Computed values

| crystal | space group | case | theory | remark | result |
|---|---|---|---|---|---|
| Al1 S1 Si1 | R3̄m | temperature: 300, mass of: S, mass: 79.0 | Boltzmann equation in r²SCAN+D4, with S's mass set to 79 | - | directionally averaged κ_L at 300 K from the r2SCAN phonon BTE with one element's mass altered 27.26 W/(m·K); lattice thermal conductivity along the most conductive direction at 300 K (BTE, r2SCAN, atomic mass of one element changed) 39.74 W/(m·K); minimum over directions of the lattice thermal conductivity κ_l at 300 K from r2SCAN Boltzmann transport with mass substitution on one element 2.30 W/(m·K); κ_L,max/κ_L,min at 300 K (r²SCAN, BTE, mass of one element modified) 17.28; κ_lat (avg., isotopically pure, 300 K, r2SCAN-BTE, mass of one element modified) 28.32 W/(m·K); mean relative phonon linewidth at 300 K (BTE, r2SCAN, one element's mass changed) 0.56 % |
| orthorhombic perovskite calcium zirconate | - | temperature: 300, mass of: Ca, mass: 144.2 | Boltzmann equation in r²SCAN, with Ca's mass set to 144.2 | - | directionally averaged κ_L at 300 K from the r2SCAN phonon BTE with one element's mass altered 3.60 W/(m·K); lattice thermal conductivity along the most conductive direction at 300 K (BTE, r2SCAN, atomic mass of one element changed) 3.72 W/(m·K); minimum over directions of the lattice thermal conductivity κ_l at 300 K from r2SCAN Boltzmann transport with mass substitution on one element 3.44 W/(m·K); κ_L,max/κ_L,min at 300 K (r²SCAN, BTE, mass of one element modified) 1.08; κ_lat (avg., isotopically pure, 300 K, r2SCAN-BTE, mass of one element modified) 3.64 W/(m·K); mean relative phonon linewidth at 300 K (BTE, r2SCAN, one element's mass changed) 3.23 % |
| chalcopyrite lithium indium diselenide | I4̄2d | temperature: 300, mass of: Li, mass: 63.5 | Boltzmann equation in r²SCAN, with Li's mass set to 63.5 | - | directionally averaged κ_L at 300 K from the r2SCAN phonon BTE with one element's mass altered 4.83 W/(m·K); lattice thermal conductivity along the most conductive direction at 300 K (BTE, r2SCAN, atomic mass of one element changed) 5.85 W/(m·K); minimum over directions of the lattice thermal conductivity κ_l at 300 K from r2SCAN Boltzmann transport with mass substitution on one element 4.32 W/(m·K); κ_L,max/κ_L,min at 300 K (r²SCAN, BTE, mass of one element modified) 1.35; κ_lat (avg., isotopically pure, 300 K, r2SCAN-BTE, mass of one element modified) 4.93 W/(m·K); mean relative phonon linewidth at 300 K (BTE, r2SCAN, one element's mass changed) 1.30 % |
| Ga1 S4 Sb1 | P2/m | temperature: 300, mass of: Ga, mass: 114.8 | Boltzmann equation in r²SCAN+rVV10, with Ga's mass set to 114.8 | - | directionally averaged κ_L at 300 K from the r2SCAN phonon BTE with one element's mass altered 4.90 W/(m·K); lattice thermal conductivity along the most conductive direction at 300 K (BTE, r2SCAN, atomic mass of one element changed) 6.70 W/(m·K); minimum over directions of the lattice thermal conductivity κ_l at 300 K from r2SCAN Boltzmann transport with mass substitution on one element 1.69 W/(m·K); κ_L,max/κ_L,min at 300 K (r²SCAN, BTE, mass of one element modified) 3.96; κ_lat (avg., isotopically pure, 300 K, r2SCAN-BTE, mass of one element modified) 4.92 W/(m·K); mean relative phonon linewidth at 300 K (BTE, r2SCAN, one element's mass changed) 3.40 % |
| Be1 Te4 Zn3 | I4̄2m | temperature: 300, mass of: Be, mass: 65.4 | Boltzmann equation in r²SCAN, with Be's mass set to 65.4 | - | directionally averaged κ_L at 300 K from the r2SCAN phonon BTE with one element's mass altered 14.27 W/(m·K); lattice thermal conductivity along the most conductive direction at 300 K (BTE, r2SCAN, atomic mass of one element changed) 14.52 W/(m·K); minimum over directions of the lattice thermal conductivity κ_l at 300 K from r2SCAN Boltzmann transport with mass substitution on one element 13.77 W/(m·K); κ_L,max/κ_L,min at 300 K (r²SCAN, BTE, mass of one element modified) 1.05; κ_lat (avg., isotopically pure, 300 K, r2SCAN-BTE, mass of one element modified) 14.82 W/(m·K); mean relative phonon linewidth at 300 K (BTE, r2SCAN, one element's mass changed) 0.69 % |
| ilmenite-type MgGeO3 | R-3 | temperature: 300, mass of: Mg, mass: 6.9 | Boltzmann equation in r²SCAN, with Mg's mass set to 6.9 | - | directionally averaged κ_L at 300 K from the r2SCAN phonon BTE with one element's mass altered 20.87 W/(m·K); lattice thermal conductivity along the most conductive direction at 300 K (BTE, r2SCAN, atomic mass of one element changed) 22.54 W/(m·K); minimum over directions of the lattice thermal conductivity κ_l at 300 K from r2SCAN Boltzmann transport with mass substitution on one element 17.54 W/(m·K); κ_L,max/κ_L,min at 300 K (r²SCAN, BTE, mass of one element modified) 1.29; κ_lat (avg., isotopically pure, 300 K, r2SCAN-BTE, mass of one element modified) 21.46 W/(m·K); mean relative phonon linewidth at 300 K (BTE, r2SCAN, one element's mass changed) 1.09 % |
| kesterite Cu₂BeSnSe₄ | - | temperature: 300, grain: 20, mass of: Sn, mass: 64.0 | Boltzmann equation in r²SCAN+rVV10, with Sn's mass set to 64 | - | directionally averaged κ_L at 300 K from the r2SCAN phonon BTE with one element's mass altered 6.39 W/(m·K); lattice thermal conductivity along the most conductive direction at 300 K (BTE, r2SCAN, atomic mass of one element changed) 6.41 W/(m·K); minimum over directions of the lattice thermal conductivity κ_l at 300 K from r2SCAN Boltzmann transport with mass substitution on one element 6.35 W/(m·K); κ_L,max/κ_L,min at 300 K (r²SCAN, BTE, mass of one element modified) 1.01; κ_lat (avg., isotopically pure, 300 K, r2SCAN-BTE, mass of one element modified) 6.48 W/(m·K); mean relative phonon linewidth at 300 K (BTE, r2SCAN, one element's mass changed) 1.67 % |
| CdBe3Te4 | P-43m | temperature: 300, mass of: Cd, mass: 24.3 | Boltzmann equation in r²SCAN, with Cd's mass set to 24.3 | - | directionally averaged κ_L at 300 K from the r2SCAN phonon BTE with one element's mass altered 18.11 W/(m·K); lattice thermal conductivity along the most conductive direction at 300 K (BTE, r2SCAN, atomic mass of one element changed) 18.11 W/(m·K); minimum over directions of the lattice thermal conductivity κ_l at 300 K from r2SCAN Boltzmann transport with mass substitution on one element 18.11 W/(m·K); κ_L,max/κ_L,min at 300 K (r²SCAN, BTE, mass of one element modified) 1.00; κ_lat (avg., isotopically pure, 300 K, r2SCAN-BTE, mass of one element modified) 20.04 W/(m·K); mean relative phonon linewidth at 300 K (BTE, r2SCAN, one element's mass changed) 0.86 % |
| B1 Cu2 In1 S4 | I4̄ | temperature: 300, mass of: B, mass: 27.0 | Boltzmann equation in r²SCAN, with B's mass set to 27 | - | directionally averaged κ_L at 300 K from the r2SCAN phonon BTE with one element's mass altered 4.15 W/(m·K); lattice thermal conductivity along the most conductive direction at 300 K (BTE, r2SCAN, atomic mass of one element changed) 4.16 W/(m·K); minimum over directions of the lattice thermal conductivity κ_l at 300 K from r2SCAN Boltzmann transport with mass substitution on one element 4.13 W/(m·K); κ_L,max/κ_L,min at 300 K (r²SCAN, BTE, mass of one element modified) 1.01; κ_lat (avg., isotopically pure, 300 K, r2SCAN-BTE, mass of one element modified) 4.18 W/(m·K); mean relative phonon linewidth at 300 K (BTE, r2SCAN, one element's mass changed) 3.55 % |
| Al2 Ga1 P3 | Imm2 | temperature: 300, grain: 20, mass of: Ga, mass: 27.0 | Boltzmann equation in r²SCAN, with Ga's mass set to 27 | - | directionally averaged κ_L at 300 K from the r2SCAN phonon BTE with one element's mass altered 95.01 W/(m·K); lattice thermal conductivity along the most conductive direction at 300 K (BTE, r2SCAN, atomic mass of one element changed) 96.77 W/(m·K); minimum over directions of the lattice thermal conductivity κ_l at 300 K from r2SCAN Boltzmann transport with mass substitution on one element 91.96 W/(m·K); κ_L,max/κ_L,min at 300 K (r²SCAN, BTE, mass of one element modified) 1.05; κ_lat (avg., isotopically pure, 300 K, r2SCAN-BTE, mass of one element modified) 95.98 W/(m·K); mean relative phonon linewidth at 300 K (BTE, r2SCAN, one element's mass changed) 0.29 % |
| As4 Ga4 Hg1 Se1 | R3m | temperature: 300, mass of: Hg, mass: 66.0 | Boltzmann equation in r²SCAN+rVV10, with Hg's mass set to 66 | - | directionally averaged κ_L at 300 K from the r2SCAN phonon BTE with one element's mass altered 3.52 W/(m·K); lattice thermal conductivity along the most conductive direction at 300 K (BTE, r2SCAN, atomic mass of one element changed) 4.44 W/(m·K); minimum over directions of the lattice thermal conductivity κ_l at 300 K from r2SCAN Boltzmann transport with mass substitution on one element 1.70 W/(m·K); κ_L,max/κ_L,min at 300 K (r²SCAN, BTE, mass of one element modified) 2.61; κ_lat (avg., isotopically pure, 300 K, r2SCAN-BTE, mass of one element modified) 3.56 W/(m·K); mean relative phonon linewidth at 300 K (BTE, r2SCAN, one element's mass changed) 4.74 % |
| α-lithium aluminum hexahydride | - | temperature: 300, mass of: H, mass: 4.7 | Boltzmann equation in r²SCAN, with H's mass set to 4.7 | - | directionally averaged κ_L at 300 K from the r2SCAN phonon BTE with one element's mass altered 4.51 W/(m·K); lattice thermal conductivity along the most conductive direction at 300 K (BTE, r2SCAN, atomic mass of one element changed) 4.57 W/(m·K); minimum over directions of the lattice thermal conductivity κ_l at 300 K from r2SCAN Boltzmann transport with mass substitution on one element 4.47 W/(m·K); κ_L,max/κ_L,min at 300 K (r²SCAN, BTE, mass of one element modified) 1.02; κ_lat (avg., isotopically pure, 300 K, r2SCAN-BTE, mass of one element modified) 4.52 W/(m·K); mean relative phonon linewidth at 300 K (BTE, r2SCAN, one element's mass changed) 4.57 % |
| Cd1 Cu2 Se2 Si1 Te2 | Fmm2 | temperature: 300, mass of: Cd, mass: 200.6 | Boltzmann equation in r²SCAN+rVV10, with Cd's mass set to 200.6 | - | directionally averaged κ_L at 300 K from the r2SCAN phonon BTE with one element's mass altered 2.66 W/(m·K); lattice thermal conductivity along the most conductive direction at 300 K (BTE, r2SCAN, atomic mass of one element changed) 2.89 W/(m·K); minimum over directions of the lattice thermal conductivity κ_l at 300 K from r2SCAN Boltzmann transport with mass substitution on one element 2.24 W/(m·K); κ_L,max/κ_L,min at 300 K (r²SCAN, BTE, mass of one element modified) 1.29; κ_lat (avg., isotopically pure, 300 K, r2SCAN-BTE, mass of one element modified) 2.68 W/(m·K); mean relative phonon linewidth at 300 K (BTE, r2SCAN, one element's mass changed) 2.90 % |
| Al2 Bi4 S9 | P3̄c1 | temperature: 300, mass of: Al, mass: 69.7 | Boltzmann equation in r²SCAN+rVV10, with Al's mass set to 69.7 | - | directionally averaged κ_L at 300 K from the r2SCAN phonon BTE with one element's mass altered 1.17 W/(m·K); lattice thermal conductivity along the most conductive direction at 300 K (BTE, r2SCAN, atomic mass of one element changed) 1.29 W/(m·K); minimum over directions of the lattice thermal conductivity κ_l at 300 K from r2SCAN Boltzmann transport with mass substitution on one element 1.11 W/(m·K); κ_L,max/κ_L,min at 300 K (r²SCAN, BTE, mass of one element modified) 1.17; κ_lat (avg., isotopically pure, 300 K, r2SCAN-BTE, mass of one element modified) 1.18 W/(m·K); mean relative phonon linewidth at 300 K (BTE, r2SCAN, one element's mass changed) 4.37 % |
| N2 W1 Zn1 | P6₃/mmc | temperature: 300, grain: 50, mass of: W, mass: 96.0 | Boltzmann equation in r²SCAN, with W's mass set to 96 | - | directionally averaged κ_L at 300 K from the r2SCAN phonon BTE with one element's mass altered 15.39 W/(m·K); lattice thermal conductivity along the most conductive direction at 300 K (BTE, r2SCAN, atomic mass of one element changed) 20.26 W/(m·K); minimum over directions of the lattice thermal conductivity κ_l at 300 K from r2SCAN Boltzmann transport with mass substitution on one element 5.66 W/(m·K); κ_L,max/κ_L,min at 300 K (r²SCAN, BTE, mass of one element modified) 3.58; κ_lat (avg., isotopically pure, 300 K, r2SCAN-BTE, mass of one element modified) 16.02 W/(m·K); mean relative phonon linewidth at 300 K (BTE, r2SCAN, one element's mass changed) 1.32 % |
| Sc2 Sn1 Te4 | C2/m | temperature: 300, mass of: Sn, mass: 72.6 | Boltzmann equation in r²SCAN+rVV10, with Sn's mass set to 72.6 | without scattering by electrons | directionally averaged κ_L at 300 K from the r2SCAN phonon BTE with one element's mass altered 1.62 W/(m·K); lattice thermal conductivity along the most conductive direction at 300 K (BTE, r2SCAN, atomic mass of one element changed) 2.08 W/(m·K); minimum over directions of the lattice thermal conductivity κ_l at 300 K from r2SCAN Boltzmann transport with mass substitution on one element 1.27 W/(m·K); κ_L,max/κ_L,min at 300 K (r²SCAN, BTE, mass of one element modified) 1.64; κ_lat (avg., isotopically pure, 300 K, r2SCAN-BTE, mass of one element modified) 1.63 W/(m·K); lattice thermal conductivity along the a axis at 300 K from the Boltzmann transport equation in r2SCAN with the atomic mass of one element changed 1.27 W/(m·K) |
| chalcopyrite copper gallium telluride | I4̄2d | temperature: 300, mass of: Ga, mass: 27.0 | Boltzmann equation in r²SCAN, with Ga's mass set to 27 | - | directionally averaged κ_L at 300 K from the r2SCAN phonon BTE with one element's mass altered 10.84 W/(m·K); lattice thermal conductivity along the most conductive direction at 300 K (BTE, r2SCAN, atomic mass of one element changed) 11.06 W/(m·K); minimum over directions of the lattice thermal conductivity κ_l at 300 K from r2SCAN Boltzmann transport with mass substitution on one element 10.40 W/(m·K); κ_L,max/κ_L,min at 300 K (r²SCAN, BTE, mass of one element modified) 1.06; κ_lat (avg., isotopically pure, 300 K, r2SCAN-BTE, mass of one element modified) 11.19 W/(m·K); mean relative phonon linewidth at 300 K (BTE, r2SCAN, one element's mass changed) 0.96 % |
| Al1 O6 Sc3 | R3̄ | temperature: 300, mass of: Sc, mass: 175.0 | Boltzmann equation in r²SCAN, with Sc's mass set to 175 | - | directionally averaged κ_L at 300 K from the r2SCAN phonon BTE with one element's mass altered 13.43 W/(m·K); lattice thermal conductivity along the most conductive direction at 300 K (BTE, r2SCAN, atomic mass of one element changed) 14.07 W/(m·K); minimum over directions of the lattice thermal conductivity κ_l at 300 K from r2SCAN Boltzmann transport with mass substitution on one element 12.14 W/(m·K); κ_L,max/κ_L,min at 300 K (r²SCAN, BTE, mass of one element modified) 1.16; κ_lat (avg., isotopically pure, 300 K, r2SCAN-BTE, mass of one element modified) 13.43 W/(m·K); mean relative phonon linewidth at 300 K (BTE, r2SCAN, one element's mass changed) 1.41 % |
| ordered AgGaSe₁.₅S₀.₅ | C2 | temperature: 300, mass of: S, mass: 79.0 | Boltzmann equation in r²SCAN, with S's mass set to 79 | - | directionally averaged κ_L at 300 K from the r2SCAN phonon BTE with one element's mass altered 0.57 W/(m·K); lattice thermal conductivity along the most conductive direction at 300 K (BTE, r2SCAN, atomic mass of one element changed) 0.62 W/(m·K); minimum over directions of the lattice thermal conductivity κ_l at 300 K from r2SCAN Boltzmann transport with mass substitution on one element 0.48 W/(m·K); κ_L,max/κ_L,min at 300 K (r²SCAN, BTE, mass of one element modified) 1.29; κ_lat (avg., isotopically pure, 300 K, r2SCAN-BTE, mass of one element modified) 0.57 W/(m·K); mean relative phonon linewidth at 300 K (BTE, r2SCAN, one element's mass changed) 5.29 % |
| Cu1 In1 S1 Te1 | I2₁2₁2₁ | temperature: 300, mass of: Te, mass: 32.1 | Boltzmann equation in r²SCAN+rVV10, with Te's mass set to 32.1 | - | directionally averaged κ_L at 300 K from the r2SCAN phonon BTE with one element's mass altered 6.53 W/(m·K); lattice thermal conductivity along the most conductive direction at 300 K (BTE, r2SCAN, atomic mass of one element changed) 6.81 W/(m·K); minimum over directions of the lattice thermal conductivity κ_l at 300 K from r2SCAN Boltzmann transport with mass substitution on one element 6.03 W/(m·K); κ_L,max/κ_L,min at 300 K (r²SCAN, BTE, mass of one element modified) 1.13; κ_lat (avg., isotopically pure, 300 K, r2SCAN-BTE, mass of one element modified) 6.56 W/(m·K); mean relative phonon linewidth at 300 K (BTE, r2SCAN, one element's mass changed) 1.70 % |
| Cd1 Cu1 Ga1 S3 | Cm | temperature: 300, mass of: Cd, mass: 69.7 | Boltzmann equation in r²SCAN, with Cd's mass set to 69.7 | - | directionally averaged κ_L at 300 K from the r2SCAN phonon BTE with one element's mass altered 6.75 W/(m·K); lattice thermal conductivity along the most conductive direction at 300 K (BTE, r2SCAN, atomic mass of one element changed) 7.75 W/(m·K); minimum over directions of the lattice thermal conductivity κ_l at 300 K from r2SCAN Boltzmann transport with mass substitution on one element 5.86 W/(m·K); κ_L,max/κ_L,min at 300 K (r²SCAN, BTE, mass of one element modified) 1.32; κ_lat (avg., isotopically pure, 300 K, r2SCAN-BTE, mass of one element modified) 6.81 W/(m·K); mean relative phonon linewidth at 300 K (BTE, r2SCAN, one element's mass changed) 2.69 % |
| CaWO4 | I41/a | temperature: 300, mass of: Ca, mass: 87.6 | Boltzmann equation in r²SCAN, with Ca's mass set to 87.6 | - | directionally averaged κ_L at 300 K from the r2SCAN phonon BTE with one element's mass altered 2.80 W/(m·K); lattice thermal conductivity along the most conductive direction at 300 K (BTE, r2SCAN, atomic mass of one element changed) 2.85 W/(m·K); minimum over directions of the lattice thermal conductivity κ_l at 300 K from r2SCAN Boltzmann transport with mass substitution on one element 2.72 W/(m·K); κ_L,max/κ_L,min at 300 K (r²SCAN, BTE, mass of one element modified) 1.05; κ_lat (avg., isotopically pure, 300 K, r2SCAN-BTE, mass of one element modified) 2.81 W/(m·K); mean relative phonon linewidth at 300 K (BTE, r2SCAN, one element's mass changed) 2.68 % |
| PdS | P42/mmc | temperature: 300, mass of: S, mass: 79.0 | Boltzmann equation in r²SCAN, with S's mass set to 79 | without scattering by electrons | directionally averaged κ_L at 300 K from the r2SCAN phonon BTE with one element's mass altered 28.68 W/(m·K); lattice thermal conductivity along the most conductive direction at 300 K (BTE, r2SCAN, atomic mass of one element changed) 31.63 W/(m·K); minimum over directions of the lattice thermal conductivity κ_l at 300 K from r2SCAN Boltzmann transport with mass substitution on one element 22.79 W/(m·K); κ_L,max/κ_L,min at 300 K (r²SCAN, BTE, mass of one element modified) 1.39; κ_lat (avg., isotopically pure, 300 K, r2SCAN-BTE, mass of one element modified) 29.87 W/(m·K); lattice thermal conductivity along the a axis at 300 K from the Boltzmann transport equation in r2SCAN with the atomic mass of one element changed 31.63 W/(m·K) |
| ordered Mg₀.₂₅Hg₀.₂₅Zn₀.₅Se | I4̄2m | temperature: 300, mass of: Hg, mass: 112.4 | Boltzmann equation in r²SCAN+rVV10, with Hg's mass set to 112.4 | - | directionally averaged κ_L at 300 K from the r2SCAN phonon BTE with one element's mass altered 2.97 W/(m·K); lattice thermal conductivity along the most conductive direction at 300 K (BTE, r2SCAN, atomic mass of one element changed) 3.22 W/(m·K); minimum over directions of the lattice thermal conductivity κ_l at 300 K from r2SCAN Boltzmann transport with mass substitution on one element 2.47 W/(m·K); κ_L,max/κ_L,min at 300 K (r²SCAN, BTE, mass of one element modified) 1.30; κ_lat (avg., isotopically pure, 300 K, r2SCAN-BTE, mass of one element modified) 3.03 W/(m·K); mean relative phonon linewidth at 300 K (BTE, r2SCAN, one element's mass changed) 2.06 % |